formula; symmetry; case; method; result
M-gadolinium tantalate; -; (110) surface plane, 14.4 Å slab; HSEsol; EA 0.9 eV
Ta3WMo8; Immm; (001) surface, 14.3 Å film; SCAN+rVV10; electron work function 4.2 eV
SnSi3Ge4; Fmm2; Bi substituting for Sn, 1 in 4; r2SCAN; substitution energy E_sub 1.1 eV
Zr2VPdN; P4/mmm; C substituting for N, 1 in 6; PBEsol+DMFT; "largest lasting magnetic moment of any d shell in the paramagnetic regime 1.160 Bohr magnetons; maximum short-time (τ = 0) d-shell moment 2.101 Bohr magnetons"
trigonal Hf₆PtSe₂; No. 157; -; r2SCAN+SOC; mean density of states in a window of roughly ±0.4 eV centred on E_F 0.511 states/eV per atom
HfTi2MoN4; P-3m1; (11-20) surface, 5.9 Å film; r2SCAN; "⟨d_NN⟩ 1.997 Å; film thickness measured between the outermost atomic centers 4.743 Å"
LiCrBr₄; -; neutral vacancy on the Cr sublattice (V(Cr)) in a sheet, cell size N_atoms = 36; PBEsol+DMFT; "largest lasting magnetic moment of any d shell in the paramagnetic regime 3.206 Bohr magnetons; maximum short-time (τ = 0) d-shell moment 3.388 Bohr magnetons"
tetragonal copper sulfate; No. 112; (101) surface plane, 3.9 Å slab; HSE06; calculated band-gap energy 3.1 eV